Relaxed structures from a DFT study of Ir on Al's site in GaAl7N8 (Cm)

They can include metastable forms and reference structures, such as a clean host or a free molecule. Learned potentials proposed many of the starting structures, and made any amorphous part.

A periodic cell (Al27Ga4IrN32, charge -1, net moment 3 μB), relaxed in DD-RSH-CAM:
64
Lattice="-5.0094 -6.2314 -5.3961 5.0094 -6.2314 5.3961 -5.0098 -6.2314 5.3975" pbc="T T T"
Al -5.003 -7.785 -2.7
N -4.374 -9.347 -1.862
Al -2.491 -9.342 -1.815
N -4.421 -6.23 -1.789
Al -2.507 -6.232 -1.783
Al -2.48 -3.111 -1.776
N -6.891 -9.184 -0.101
Ga -4.994 -9.341 -0.01
N -1.94 -9.321 -0.021
Al -0.033 -9.329 -0.012
Al -5.006 -6.23 0.015
N -1.957 -6.243 0.027
Ga -0.008 -6.233 -0.004
N -1.9 -3.1 0.033
Ir -7.587 -10.925 0.941
N -4.376 -10.934 0.922
Al -2.46 -10.9 0.906
N 0.306 -10.869 0.917
Al -2.511 -7.794 0.907
N 0.615 -7.823 0.915
N -4.39 -7.748 0.932
Al -2.496 -4.67 0.905
N 0.611 -4.642 0.916
N 0.616 -1.586 0.917
N -6.902 -14.014 2.702
Al -5.003 -14.013 2.7
N -1.888 -14.003 2.682
Al -4.971 -10.906 2.72
N -1.933 -10.899 2.737
Al -0.032 -10.902 2.72
Al -5.002 -7.788 2.701
N -1.89 -7.815 2.679
Al 0.006 -7.797 2.694
N -1.895 -4.669 2.697
Al 0.004 -4.67 2.696
N -6.812 -10.907 2.931
N -4.417 -15.574 3.592
Al -2.505 -15.563 3.578
N -4.365 -12.479 3.57
Al -2.482 -12.468 3.612
N -4.399 -9.327 3.609
Al -2.51 -9.339 3.611
N 0.624 -9.348 3.567
N -4.381 -6.233 3.556
Al -2.475 -6.247 3.58
N 0.608 -6.23 3.57
Al 2.496 -6.232 3.579
N -1.813 -6.407 5.289
N -1.899 -12.441 5.414
N -1.954 -9.367 5.41
Al -5.006 -9.343 5.401
Ga -0.006 -9.345 5.405
Al 0.034 -6.241 5.389
N 3.018 -6.25 5.373
Ga 4.976 -6.249 5.379
Al -2.497 -14.01 6.3
Al -2.504 -10.907 6.307
N 0.62 -10.934 6.323
Al -2.494 -7.789 6.297
N 0.625 -7.768 6.328
Al 2.504 -7.785 6.305
N -1.893 -14.017 8.101
N -1.889 -10.907 8.098
Al 0.012 -10.906 8.102

A periodic cell (Al27Ga4IrN32, charge -2, net moment 2 μB), relaxed in DD-RSH-CAM:
64
Lattice="-5.0094 -6.2314 -5.3961 5.0094 -6.2314 5.3961 -5.0098 -6.2314 5.3975" pbc="T T T"
Al -5.008 -7.783 -2.712
N -4.378 -9.345 -1.872
Al -2.494 -9.341 -1.824
N -4.441 -6.242 -1.779
Al -2.53 -6.246 -1.794
N -6.929 -9.206 -0.145
Al -5.022 -12.442 -0.016
Ga -5.042 -9.355 -0.019
N -1.928 -9.319 -0.036
N -1.97 -6.26 0.029
N -1.91 -3.067 0.038
N 0.355 -10.859 0.848
N -4.347 -10.926 0.912
Al -2.436 -10.891 0.895
N -4.402 -7.76 0.917
Al -2.518 -7.803 0.898
N 0.608 -7.812 0.905
Al -2.5 -4.662 0.874
N 0.598 -4.635 0.896
N 0.611 -1.577 0.906
Ir -7.483 -10.902 1.3
N -6.898 -14.022 2.701
Al -5.002 -13.998 2.686
N -1.888 -13.994 2.662
Al -4.919 -10.897 2.723
N -1.896 -10.89 2.723
Al 0.06 -10.896 2.655
Al -5.001 -7.785 2.688
N -1.89 -7.806 2.662
Al 0 -7.784 2.683
N -1.899 -4.66 2.661
Al -0.005 -4.662 2.678
N -6.713 -10.901 3.145
N -4.384 -6.225 3.519
N -4.421 -15.564 3.556
Al -2.512 -15.562 3.553
N -4.334 -12.481 3.563
Al -2.451 -12.461 3.607
N -4.368 -9.307 3.602
Al -2.479 -9.329 3.605
N 0.61 -9.322 3.576
Al 2.512 -9.31 3.616
Al -2.483 -6.229 3.56
N 0.603 -6.215 3.559
Al 2.493 -6.218 3.571
N -1.845 -6.365 5.248
Al -5.016 -15.56 5.361
Ga -5.029 -12.462 5.373
Al -0.011 -12.465 5.406
N -1.909 -12.443 5.421
Al -5.012 -9.328 5.384
N -1.965 -9.343 5.416
Ga -0.023 -9.325 5.401
N 3.032 -6.235 5.358
Al -2.505 -14.056 6.288
Al -2.513 -10.896 6.293
N 0.612 -10.926 6.3
Al 2.498 -7.758 6.294
Al -2.502 -7.719 6.289
N 0.613 -7.739 6.313
N -1.889 -13.994 8.096
N -1.895 -10.9 8.082
Al 0.007 -10.898 8.08
Ga -0.004 -12.458 10.757

A periodic cell (Al27Ga4IrN32, charge -3, net moment 1 μB), relaxed in DD-RSH-CAM with forces of up to 0.14 eV/Å left:
64
Lattice="-5.0094 -6.2314 -5.3961 5.0094 -6.2314 5.3961 -5.0098 -6.2314 5.3975" pbc="T T T"
Al -5.034 -7.81 -2.684
N -4.386 -9.368 -1.858
Al -2.562 -6.189 -1.925
Al -2.511 -9.327 -1.82
Al -2.477 -3.151 -1.838
N -4.483 -6.274 -1.728
N -1.966 -9.252 -0.053
N -6.885 -9.158 -0.114
Al -4.925 -12.447 0.004
Ga -5.025 -9.377 0.014
Al -0.054 -9.265 -0.042
N -1.994 -6.225 -0.021
Ga -0.047 -6.223 -0.029
N -1.922 -3.12 0.001
Al -0.023 -3.144 -0.011
N -4.275 -10.93 0.917
Al -2.274 -10.883 0.911
N -0.016 -10.775 0.91
N -4.404 -7.757 0.95
Al -2.534 -7.764 0.894
N 0.6 -7.792 0.911
Al -2.52 -4.673 0.883
N 0.595 -4.657 0.909
N 0.562 -1.672 0.933
Ir -8.002 -11.176 1.031
N -6.896 -14.027 2.704
Al -5.007 -14.006 2.685
N -1.908 -14.013 2.674
Al -4.932 -10.911 2.682
Al 0.005 -10.928 2.736
Al -5.007 -7.801 2.707
N -1.894 -7.795 2.678
Al 0.001 -7.801 2.695
N -1.902 -4.666 2.677
Al -0.004 -4.679 2.691
N -1.931 -10.897 2.805
N -6.739 -10.902 2.877
N -4.379 -6.246 3.539
N -4.425 -15.564 3.578
Al -2.508 -15.574 3.611
N -4.354 -12.489 3.567
Al -2.474 -12.476 3.631
N -4.39 -9.329 3.612
Al -2.502 -9.325 3.632
N 0.619 -9.343 3.59
Al -2.464 -6.215 3.628
N 0.627 -6.232 3.558
Al 2.512 -6.241 3.584
N -1.723 -6.378 5.292
Al -0.031 -12.479 5.443
N -1.926 -12.429 5.449
N -1.978 -9.32 5.44
Ga -0.033 -9.32 5.418
Ga -4.949 -6.258 5.416
N 3.055 -6.277 5.357
Al -2.505 -14.041 6.291
Al -2.518 -10.881 6.312
N 0.595 -10.93 6.33
N 0.651 -7.765 6.331
Al 2.525 -7.793 6.287
Al -2.545 -7.654 6.328
N -1.896 -14.021 8.094
N -1.894 -10.903 8.105
Al 0.007 -10.907 8.115

A periodic cell (Al27Ga4IrN32, charge -2), relaxed in DD-RSH-CAM:
64
Lattice="-5.0094 -6.2314 -5.3961 5.0094 -6.2314 5.3961 -5.0098 -6.2314 5.3975" pbc="T T T"
Al -5.002 -7.797 -2.72
N -4.388 -9.358 -1.863
Al -2.496 -9.363 -1.826
Al -2.516 -6.294 -1.786
N -4.428 -6.246 -1.801
N -6.999 -9.268 -0.145
Ga -5.067 -9.384 -0.023
N -1.929 -9.344 -0.036
Al -5.023 -6.253 0.003
N -1.977 -6.281 0.026
Ga -0.022 -6.239 -0.022
N -1.914 -3.093 0.004
N 0.456 -10.826 0.84
N -4.372 -10.949 0.909
Al -2.464 -10.906 0.896
N -4.417 -7.791 0.905
Al -2.528 -7.827 0.896
N 0.584 -7.809 0.915
Al -2.502 -4.677 0.865
N 0.596 -4.648 0.899
N 0.617 -1.591 0.901
Ir -7.547 -10.621 1.379
N -6.9 -14.047 2.692
Al -4.998 -14.015 2.681
N -1.877 -14.027 2.666
Al -4.899 -10.939 2.726
N -1.888 -10.915 2.709
Al 0.062 -10.875 2.662
Al -4.996 -7.8 2.693
N -1.906 -7.83 2.651
Al -0.018 -7.789 2.699
N -1.9 -4.688 2.657
Al -0.006 -4.68 2.68
N -6.699 -10.983 3.109
N -4.432 -15.582 3.549
Al -2.532 -15.593 3.526
Al 2.495 -9.349 3.527
N -4.369 -6.239 3.524
N -4.318 -12.51 3.57
Al -2.438 -12.493 3.609
Al -2.473 -9.353 3.607
N -4.368 -9.341 3.596
N 0.574 -9.317 3.604
Al -2.468 -6.258 3.582
N 0.615 -6.222 3.565
Al 2.507 -6.223 3.591
N -1.81 -6.464 5.245
Al -5.023 -15.547 5.353
N -1.907 -12.49 5.422
N -1.969 -9.4 5.42
Al -5.02 -9.346 5.375
Ga -0.025 -9.338 5.417
Al -0.018 -6.253 5.379
Ga -4.971 -6.22 5.368
N 3.068 -6.23 5.38
Al -2.531 -14.104 6.335
N 0.611 -10.951 6.301
Al -2.515 -10.942 6.297
Al -2.49 -7.779 6.272
N 0.64 -7.76 6.323
Al 2.52 -7.783 6.282
N -1.869 -13.969 8.12
N -1.896 -10.914 8.085
Al 0.005 -10.922 8.079

A periodic cell (Al27Ga4IrN32, charge -4), relaxed in HSE06 with forces of up to 0.21 eV/Å left:
64
Lattice="-5.0094 -6.2314 -5.3961 5.0094 -6.2314 5.3961 -5.0098 -6.2314 5.3975" pbc="T T T"
Al -5.035 -7.804 -2.689
Al -2.597 -6.137 -1.993
Al -2.566 -3.204 -1.974
N -4.389 -9.368 -1.869
Al -7.518 -9.351 -1.807
Al -2.511 -9.324 -1.82
N -4.542 -6.309 -1.694
N -1.949 -9.265 -0.055
N -6.877 -9.188 -0.136
Ga -0.07 -6.223 -0.05
Al -4.986 -12.439 0.005
Ga -5.02 -9.388 0.013
N -2.015 -6.23 -0.043
N -1.949 -3.11 -0.028
Al -0.045 -3.127 -0.04
N 0.027 -10.875 0.816
Al -2.529 -4.668 0.847
N -4.249 -10.933 0.897
Al -2.247 -10.897 0.903
Al -2.537 -7.768 0.871
N 0.572 -7.788 0.913
N 0.57 -4.647 0.896
N 0.576 -1.624 0.917
N -4.409 -7.775 0.954
Ir -7.869 -10.909 1.368
N -1.908 -7.787 2.642
N -6.898 -14.027 2.706
Al -5.008 -13.99 2.71
N -1.906 -14.031 2.652
Al -4.795 -10.907 2.699
Al 0.126 -10.907 2.701
Al -5.009 -7.812 2.711
Al -0.027 -7.781 2.705
N -1.917 -4.668 2.652
Al -0.022 -4.671 2.678
N -1.899 -10.897 2.79
N -6.538 -10.906 3.017
N -4.385 -6.238 3.537
N -4.421 -15.567 3.577
N -4.286 -12.508 3.589
Al -2.411 -12.488 3.64
N -4.321 -9.298 3.621
Al -2.444 -9.315 3.635
Al -2.478 -6.227 3.591
N 0.601 -6.21 3.554
Al 2.483 -6.249 3.577
N 0.514 -9.277 3.669
N -1.778 -6.419 5.237
N 3.017 -6.296 5.344
Al -5.034 -15.533 5.368
Ga -5.013 -6.282 5.367
N -1.942 -12.458 5.479
Al -0.051 -12.492 5.463
N -2 -9.341 5.472
Ga -0.068 -9.307 5.463
Al -2.532 -14.109 6.317
Al -2.541 -10.904 6.319
N 0.581 -10.932 6.337
Al 2.49 -7.808 6.272
Al -2.529 -7.668 6.32
N 0.619 -7.744 6.354
N -1.892 -14.008 8.101
N -1.906 -10.907 8.111
Al -0.005 -10.903 8.117

A periodic cell (Al27Ga4IrN32, charge -4), relaxed in DD-RSH-CAM with forces of up to 0.14 eV/Å left:
64
Lattice="-5.0094 -6.2314 -5.3961 5.0094 -6.2314 5.3961 -5.0098 -6.2314 5.3975" pbc="T T T"
Al -5.035 -7.802 -2.689
Al -2.59 -6.135 -1.98
Al -2.556 -3.201 -1.958
N -4.388 -9.367 -1.872
Al -2.512 -9.319 -1.825
N -4.538 -6.306 -1.699
N -1.956 -9.26 -0.06
N -6.884 -9.189 -0.134
Al -4.982 -12.447 0.002
Ga -5.021 -9.384 0.012
Al -0.034 -9.303 -0.029
N -2.011 -6.227 -0.033
Ga -0.063 -6.222 -0.049
N -1.943 -3.111 -0.015
Al -0.037 -3.126 -0.037
N 0.002 -10.869 0.818
N -4.256 -10.937 0.896
Al -2.242 -10.895 0.896
Al -2.541 -7.769 0.87
N 0.574 -7.794 0.911
Al -2.527 -4.668 0.858
N 0.575 -4.646 0.898
N 0.579 -1.619 0.918
N -4.41 -7.771 0.954
Ir -7.892 -10.917 1.4
N -1.907 -7.792 2.64
N -6.899 -14.021 2.699
Al -5.007 -13.991 2.707
N -1.904 -14.025 2.652
Al -4.802 -10.906 2.698
Al 0.113 -10.907 2.701
Al -5.007 -7.808 2.711
Al -0.027 -7.781 2.701
N -1.915 -4.668 2.663
Al -0.019 -4.67 2.678
N -1.904 -10.898 2.785
N -6.542 -10.904 3.019
N -4.382 -6.237 3.54
N -4.42 -15.568 3.579
Al -2.508 -15.576 3.589
N -4.29 -12.508 3.584
Al -2.418 -12.485 3.636
N -4.323 -9.297 3.62
Al -2.449 -9.318 3.631
Al 2.486 -6.25 3.573
Al -2.474 -6.234 3.593
N 0.605 -6.211 3.55
N 0.519 -9.277 3.659
N -1.774 -6.428 5.238
N 3.016 -6.298 5.34
Ga -5.018 -6.276 5.37
N -1.938 -12.456 5.47
Al -0.048 -12.491 5.458
N -1.994 -9.348 5.462
Ga -0.06 -9.311 5.455
Al -2.53 -14.104 6.316
Al -2.537 -10.905 6.316
N 0.584 -10.934 6.34
Al 2.49 -7.806 6.274
Al -2.525 -7.682 6.313
N 0.622 -7.748 6.353
N -1.89 -14.01 8.098
N -1.906 -10.905 8.111
Al -0.005 -10.906 8.116
